Relaxed structures from a DFT study of an O vacancy near the interface of amorphous Al2O3 on ZnO(11-20)

They can include metastable forms and reference structures, such as a clean host or a free molecule. Learned potentials proposed many of the starting structures, and made any amorphous part.

A periodic cell (Al100O277Zn128), relaxed in HSE06:
505
Lattice="11.2082 10.4233 0 -11.2082 10.4233 0 0 0 24.4161" pbc="T T T"
Zn 7.538 13.134 0.247
Zn -3.709 13.01 0.408
O -7.255 7.173 0.501
O 3.947 7.173 0.489
Zn -1.673 10.316 0.506
O -1.689 12.329 0.452
O -1.553 1.752 0.582
Zn 3.827 5.169 0.599
O -3.655 10.068 0.582
O 7.554 10.051 0.576
Zn 9.552 10.216 0.579
Zn 3.847 15.594 0.603
O -3.644 4.61 0.718
O -3.614 14.942 0.653
O 1.89 15.06 0.745
Zn 1.984 18.335 0.749
Zn 1.848 2.631 0.779
O 1.86 4.642 0.753
O -1.731 7.306 0.8
Zn -3.568 7.94 0.797
Zn 2.005 7.94 0.765
Zn 7.637 7.949 0.795
O -9.215 9.81 0.816
O 2.01 9.838 0.803
O -7.436 12.504 0.835
O 3.787 12.518 0.836
Zn 1.867 13.061 0.773
O -1.739 17.707 0.825
Zn -1.888 5.267 0.901
Zn -7.472 10.492 0.912
Zn 3.76 10.508 0.912
Zn -1.894 15.685 0.917
Zn 4.839 7.811 2.24
O -4.524 12.482 2.244
O 6.716 12.515 2.205
Zn -0.892 12.98 2.198
Zn -4.549 15.606 2.2
Zn -0.867 2.539 2.254
O 4.74 4.656 2.269
Zn -4.561 5.217 2.259
O -4.518 7.224 2.342
O 6.692 7.185 2.321
Zn -6.383 7.808 2.252
O -6.353 9.8 2.335
O -0.851 9.843 2.269
O 4.874 9.802 2.328
O 10.376 9.785 2.337
Zn 1.028 10.424 2.334
Zn -4.5 10.519 2.31
Zn 6.726 10.563 2.29
O 4.736 15.089 2.284
O 1.034 1.983 2.387
O -0.805 4.542 2.357
O 1.112 7.215 2.419
Zn -0.74 7.875 2.385
Zn -10.179 10.412 2.353
O 1.003 12.416 2.353
Zn -6.366 13.11 2.399
Zn 4.878 13.121 2.391
O -0.804 14.97 2.36
Zn 1.038 15.669 2.445
O 1.121 17.621 2.424
Zn -0.733 18.252 2.418
Zn 1.026 5.258 2.466
O -1.734 1.976 3.931
O -3.617 4.615 3.927
Zn 3.88 5.24 3.942
O -7.298 7.216 3.907
O 3.913 7.22 3.892
Zn 7.617 7.806 3.946
O -3.593 9.801 3.905
O 7.606 9.795 3.89
Zn -1.727 10.427 3.933
Zn 3.9 10.416 3.948
O -1.733 12.408 3.894
O 3.89 12.405 3.938
Zn -3.598 13.053 3.883
Zn 7.614 13.062 3.862
O -3.626 15.027 3.896
Zn 2.011 2.589 3.986
O 2.023 4.575 3.996
Zn -1.743 5.195 3.984
O -1.706 7.184 3.968
Zn -3.583 7.812 3.965
Zn 2.045 7.852 4.014
O -9.189 9.818 3.99
O 2.017 9.826 3.969
Zn -7.314 10.413 3.963
Zn 9.474 10.418 3.96
O -7.318 12.402 3.959
Zn 2.006 13.007 3.961
O 2.015 14.989 3.992
Zn -1.749 15.605 3.989
Zn 3.868 15.659 3.952
O -1.721 17.588 3.991
Zn 2.042 18.269 4.019
Zn 4.837 7.804 5.547
Zn 6.709 10.408 5.538
O -4.499 12.39 5.528
O 6.708 12.392 5.515
Zn -0.784 12.995 5.531
Zn -4.516 15.622 5.537
O 1.09 1.966 5.611
Zn -0.784 2.579 5.551
O -0.777 4.562 5.582
O 4.817 4.579 5.55
Zn -4.52 5.199 5.556
Zn 1.09 5.19 5.624
O -4.503 7.181 5.592
O 1.107 7.174 5.616
O 6.702 7.179 5.58
Zn -6.37 7.802 5.555
Zn -0.769 7.795 5.587
O -6.367 9.78 5.563
O -0.786 9.781 5.555
O 4.836 9.782 5.553
O 10.421 9.774 5.578
Zn -10.128 10.408 5.606
Zn -4.497 10.406 5.552
Zn 1.085 10.408 5.594
O 1.091 12.387 5.592
Zn -6.368 13.018 5.573
Zn 4.836 13.016 5.559
O -0.783 14.975 5.584
O 4.814 15.001 5.556
Zn 1.084 15.607 5.619
O 1.102 17.591 5.621
Zn -0.774 18.214 5.598
Zn 7.653 12.981 7.143
O -3.57 14.965 7.141
O -1.684 1.932 7.192
Zn 2.044 2.57 7.227
O -3.567 4.54 7.151
O 2.036 4.551 7.229
Zn -1.694 5.157 7.226
Zn 3.902 5.179 7.192
O -1.688 7.143 7.207
O -7.294 7.159 7.183
O 3.917 7.161 7.177
Zn -3.558 7.776 7.214
Zn 2.043 7.781 7.24
Zn 7.646 7.776 7.205
O -9.175 9.76 7.207
O -3.557 9.754 7.159
O 2.032 9.762 7.198
O 7.644 9.754 7.151
Zn -7.305 10.389 7.181
Zn -1.688 10.37 7.219
Zn 3.904 10.39 7.174
Zn 9.513 10.372 7.23
O -7.291 12.372 7.186
O -1.679 12.353 7.179
O 3.915 12.372 7.177
Zn -3.548 12.983 7.152
Zn 2.041 12.991 7.215
O 2.031 14.971 7.226
Zn -1.696 15.577 7.227
Zn 3.896 15.6 7.194
O -1.695 17.561 7.216
Zn 2.041 18.202 7.242
Zn -0.736 2.52 8.814
O -0.753 4.503 8.835
O 4.842 4.541 8.81
Zn -4.495 5.154 8.767
Zn -0.738 7.748 8.818
Zn -6.348 7.768 8.803
Zn 4.86 7.769 8.8
O -6.349 9.745 8.775
O -0.755 9.728 8.844
O 4.855 9.745 8.771
O 10.452 9.726 8.85
Zn -10.104 10.374 8.835
Zn -4.471 10.351 8.801
Zn 1.106 10.374 8.83
Zn 6.733 10.35 8.795
O -4.454 12.336 8.787
O 6.749 12.335 8.782
Zn -0.736 12.94 8.808
Zn -6.319 12.981 8.787
Zn 4.884 12.979 8.781
O -0.757 14.922 8.836
O 4.84 14.963 8.81
Zn -4.493 15.578 8.762
Zn -0.741 18.17 8.821
O 1.147 1.935 8.87
Zn 1.114 5.133 8.874
O -4.477 7.134 8.856
O 1.134 7.121 8.873
O 6.73 7.135 8.851
O 1.148 12.358 8.862
Zn 1.11 15.554 8.871
O 1.131 17.542 8.875
O -3.544 4.486 10.332
O -3.546 14.91 10.331
O -1.622 1.83 10.445
Zn 3.916 5.136 10.442
O -7.251 7.116 10.43
O -1.649 7.068 10.423
O 3.959 7.118 10.429
O -9.162 9.711 10.41
O -3.513 9.679 10.372
O 2.045 9.712 10.408
O 7.691 9.679 10.368
Zn -7.306 10.371 10.376
Zn 3.901 10.37 10.376
O -1.619 12.253 10.442
O -7.219 12.358 10.408
O 3.986 12.357 10.404
Zn -3.481 12.928 10.384
Zn 7.724 12.927 10.378
Zn 3.913 15.557 10.441
O -1.651 17.49 10.427
Zn 2.116 2.537 10.492
O 2.044 4.532 10.499
Zn -1.668 5.072 10.495
Zn -3.515 7.712 10.472
Zn 2.089 7.746 10.471
Zn 7.692 7.712 10.468
Zn 2.113 12.958 10.489
O 2.041 14.953 10.496
Zn -1.669 15.495 10.497
Zn 2.088 18.169 10.471
Zn -1.636 10.255 10.553
Zn 9.569 10.255 10.554
O -6.283 9.726 11.93
O 4.923 9.728 11.932
Zn -0.577 2.364 12.021
Zn -4.405 5.075 12.012
O 6.796 12.254 12.047
Zn -0.578 12.788 12.023
Zn -4.404 15.502 12.013
O -0.682 4.342 12.081
Zn -0.747 7.607 12.087
Zn -6.334 7.732 12.071
Zn 4.873 7.735 12.072
Zn -4.394 10.221 12.076
Zn 6.812 10.221 12.072
O 1.306 12.208 12.149
O -4.411 12.255 12.053
Zn -6.319 12.915 12.082
Zn 4.886 12.91 12.08
O -0.684 14.766 12.083
O -6.312 14.939 12.098
O 4.895 14.935 12.094
Zn -0.747 18.031 12.088
O 1.308 1.786 12.151
Zn 1.158 5.087 12.232
O -4.476 7.06 12.241
O 6.733 7.064 12.243
O 1.22 7.152 12.24
O -0.688 9.591 12.214
Zn -10.009 10.235 12.155
Zn 1.199 10.234 12.155
Zn 1.156 15.509 12.229
O 1.22 17.575 12.242
O -0.688 20.016 12.211
O -3.194 4.119 13.131
O -3.194 14.546 13.134
O -1.986 6.498 13.204
O -3.137 9.246 13.19
O 8.072 9.253 13.19
O -8.541 9.404 13.22
O 2.665 9.401 13.219
O -1.986 16.923 13.206
O 2.468 4.168 13.405
O 3.749 6.777 13.41
O -7.478 12.022 13.383
O -1.904 11.952 13.423
O 3.728 12.02 13.383
O 9.305 11.95 13.423
Al -3.446 12.868 13.44
Al 7.761 12.864 13.436
O 2.465 14.59 13.398
O 3.75 17.197 13.41
Al -7.054 10.316 13.508
Al 4.151 10.314 13.514
Al -1.546 4.814 13.645
Al 4.004 5.023 13.608
Al -3.352 7.548 13.587
Al 7.86 7.554 13.586
Al 2.284 7.751 13.589
Al -1.546 15.238 13.65
Al 4.001 15.441 13.602
Al 2.289 18.175 13.587
Al 2.181 2.391 13.763
Al 2.179 12.815 13.763
Al -1.624 9.931 13.913
Al 9.588 9.938 13.908
O 0.213 5.545 14.347
O 0.574 2.868 14.367
O 0.567 13.289 14.364
O 0.209 15.965 14.352
O -5.675 9.985 14.465
O 5.529 9.978 14.471
O -0.116 0.259 14.613
O -0.121 10.677 14.622
Al -0.815 1.945 14.848
O -1.284 8.328 14.845
O -4.418 12.427 14.831
O 6.786 12.417 14.822
O -1.27 18.757 14.833
Al -0.82 12.365 14.851
O -6.286 14.639 14.862
O 4.911 14.632 14.858
O -1.688 3.701 15.075
O 1.349 8.116 15.092
O -1.691 14.125 15.082
O 1.358 18.541 15.092
Al -0.073 7.063 15.158
Al -0.065 17.489 15.154
Al 1.288 4.347 15.292
O -3.699 7.306 15.332
O 7.523 7.324 15.336
Al 1.278 14.764 15.297
Al -4.423 10.694 15.387
Al 6.786 10.686 15.389
O -2.662 10.388 15.515
O 8.55 10.382 15.521
O 2.751 5.552 15.704
Al -10.227 9.856 15.714
Al 0.979 9.851 15.72
O -8.801 10.802 15.736
O 2.413 10.787 15.731
O 2.739 15.968 15.706
O 2.517 2.991 15.784
O 2.51 13.405 15.775
Al -5.055 13.645 15.962
Al 6.144 13.633 15.953
Al 3.784 4.153 16.261
O -4.351 4.844 16.255
O -6.236 7.704 16.333
O 4.978 7.699 16.344
Al -2.25 7.786 16.28
Al 3.773 14.571 16.26
O -4.349 15.282 16.267
Al -2.232 18.236 16.275
Al -4.913 6.513 16.435
Al 6.317 6.532 16.434
O -1.072 1.827 16.609
O -0.918 6.648 16.645
O -1.08 12.243 16.61
O -0.911 17.085 16.641
Al -1.226 3.584 16.774
Al -1.234 14 16.783
O 0.364 4.382 16.859
Al -8.055 11.94 16.867
Al 3.154 11.927 16.861
O -6.56 13.112 16.942
O 4.64 13.107 16.937
O 0.359 14.796 16.871
Al 3.442 6.736 16.99
Al 3.437 17.164 16.98
O -4.879 10.499 17.068
O 6.333 10.488 17.072
Al -1.76 10.604 17.08
Al 9.451 10.62 17.086
O -0.121 9.736 17.223
O -0.127 20.159 17.208
O -3.944 13.177 17.369
O 7.256 13.156 17.353
O 4.53 5.36 17.489
O 4.547 15.796 17.466
Al -6.193 9.127 17.615
Al 5.02 9.123 17.624
O 1.726 6.814 17.73
O -2.515 8.791 17.676
O 8.703 8.792 17.687
O 1.723 17.243 17.722
O -7.278 10.496 17.847
Al -3.791 4.552 17.908
O 3.933 10.49 17.852
Al -3.783 15.003 17.924
Al 0.181 5.91 17.979
O -4.006 6.573 17.997
Al 0.179 16.339 17.98
O -4.01 17.004 18.011
O -2.028 4.412 18.135
O -2.014 14.862 18.139
Al -4.186 11.68 18.222
Al 7.023 11.673 18.231
O -7.349 7.904 18.397
O 3.861 7.9 18.408
O 2.149 12.03 18.439
O -9.046 12.055 18.459
O -2.535 11.157 18.613
O 8.677 11.16 18.621
O 2.78 4.177 18.941
Al -3.63 8.078 18.864
Al 7.581 8.088 18.874
Al -0.106 9.05 18.88
O 2.779 14.584 18.865
Al -0.117 19.462 18.859
Al 4.504 14.911 19.026
Al 1.321 3.075 19.149
Al 4.509 4.494 19.056
O -0.519 7.327 19.128
O -5.075 9.092 19.131
O 6.131 9.097 19.142
Al 1.326 13.483 19.105
O -0.522 17.74 19.128
Al 2.343 18.091 19.138
Al 2.346 7.651 19.152
Al -8.382 10.574 19.188
Al 2.83 10.569 19.192
O 6.257 14.588 19.228
O 1.631 9.25 19.321
O -9.586 9.262 19.293
O -4.939 14.612 19.254
O -0.336 2.383 19.395
O 0.354 4.748 19.38
O -0.343 12.828 19.35
O 0.395 15.184 19.398
Al -1.253 3.941 19.729
Al -1.234 14.389 19.731
O -4.921 11.89 19.909
O 6.284 11.892 19.915
Al -1.53 11.711 20.058
Al 9.683 11.682 20.093
O 10.381 9.948 20.199
O -0.813 9.987 20.213
O -2.57 2.769 20.305
O -2.569 13.214 20.284
Al -5.489 10.247 20.427
Al 5.717 10.253 20.44
O 2.197 6.632 20.495
O -3.058 7.728 20.487
O 8.149 7.737 20.497
Al -4.242 13.538 20.5
Al 6.967 13.55 20.507
O 2.178 17.081 20.482
Al -1.413 6.948 20.634
O -7.29 10.304 20.642
Al -1.414 17.396 20.648
Al 2.387 4.806 20.727
O 3.911 10.325 20.656
Al 2.328 15.247 20.653
O 4.24 4.708 20.817
O 4.193 15.167 20.767
O 1.759 3.068 20.919
O -1.758 5.224 20.881
O 1.77 13.482 20.87
O -1.736 15.669 20.876
O -4.336 4.366 21.797
O -0.183 7.563 21.772
O 6.637 9.645 21.822
O -4.573 9.65 21.819
O -0.17 18.064 21.765
O -4.281 14.687 21.874
O -1.074 1.166 21.978
Al -0.355 10.052 21.973
O -9.819 10.579 22.02
O -1.124 11.689 21.959
Al -0.327 20.347 21.958
Al 5.346 5.039 22.135
O -5.745 6.836 22.139
Al 1.604 7.109 22.135
Al -4.106 7.779 22.096
Al 7.122 7.761 22.11
O 1.362 10.643 22.052
Al 5.286 15.5 22.089
Al 1.608 17.516 22.144
Al 1.651 1.954 22.217
O 5.489 6.802 22.151
Al 1.635 12.444 22.224
Al -8.063 10.105 22.32
Al 3.127 10.139 22.334
O 1.877 5.299 22.403
O 1.853 15.702 22.35
Al -2.56 4.939 22.48
O -8.265 8.272 22.524
O 2.935 8.294 22.511
Al -2.465 15.278 22.506
O -7.895 11.988 22.711
O 3.289 12.02 22.729
O -2.736 6.78 22.768
O -2.704 17.182 22.765
O -2.408 3.313 23.104
Al -1.238 12.969 23.221
Al -1.085 2.266 23.369
Al -6.625 7.921 23.392
Al 4.584 7.923 23.377
O -1.051 9.256 23.399
O -1.033 19.642 23.442
O 0.681 2.708 23.517
Al -0.982 7.38 23.515
O 0.654 13.293 23.486
O -6.563 14.575 23.518
O 4.635 14.594 23.49
Al -0.969 17.78 23.542
O -0.886 5.331 23.58
O -6.688 9.806 23.561
O 4.518 9.815 23.555
Al -4.849 10.153 23.588
Al 6.362 10.161 23.582
O -5.074 11.987 23.645
O 6.126 11.995 23.625
O -0.883 15.745 23.604
Al -6.648 12.803 23.67
Al 4.562 12.822 23.665
Al 0.866 15.443 23.743
Al 0.859 5.155 23.789
O 6.394 8.248 23.781
O -4.809 8.253 23.786
O 0.88 7.028 23.913
O 0.885 17.397 23.896
